Simulation summary

According to r2SCAN on HSE06 geometries, a Ge dopant on an Al site next to a Zr dopant on an Al site in wurtzite AlN (P6_3mc, no. 186) (charge +1, spin 1/2, about Cs symmetry, nucleus: Al with 4 N at 1.87 to 1.93 Å, 3.0 Å from the atom with the most spin) (remark: this charge is never the stable one; the isotropic part lacks core polarization) has an isotropic component of the aluminum-27 hyperfine interaction of 18.5 MHz and a ²⁷Al anisotropic hyperfine constant b (A∥ = a + 2b) of 0.39 MHz.
According to DFT-HSE06, a Co dopant on an Al site in alpha-Al2O3 (charge -1, spin 3/2, about C3 symmetry, nucleus: Al with 6 O at 1.81 to 1.99 Å, 3.18 Å from the atom with the most spin, mean of 3 alike) (remark: the isotropic part lacks core polarization) has an isotropic component of the aluminum-27 hyperfine interaction of -0.18 MHz and a ²⁷Al anisotropic hyperfine constant b (A∥ = a + 2b) of 0.59 MHz.